Simulation summary

O₉Pb₃Ti₂Zr [Pm, no. 6] ((010) plane strained biaxially by +2%) was studied in DFT (PBEsol) (remark: doubtful), where its longest distance from Ti to its first shell of neighbours equals 2.304 Å.